Calculated properties

Compound; Case; Functional; Remark; Harmonic normal-mode frequency [1/cm]
α-cristobalite SiO2(101) with 4.9 single silanols per nm²; "band of the antisymmetric deformation of CH3 bonded to N (the lower in wavenumber of 2 such; one mode per cell) at the reacting site before the step O-Hf(NEtMe)(OH)2* + H2O → O-Hf(OH)3* + HNEtMe (earlier: Hf(NEtMe)4 binds at O-H and loses NEtMe as HNEtMe, then H2O replaces the grafted group's NEtMe with OH, releasing HNEtMe (twice)), 1.6 nm² cell"; GGA-PBEsol; such values missed their lab check in r2SCAN+rVV10; 1391